First-principles data

| Compound | Space group | System | Theory | Remark | Spin polarisation near the Fermi level [%] |
|---|---|---|---|---|---|
| NiFe | P-6m2 | (11-20) surface, 4.9 Å film | PBE | doubtful | -68.73 |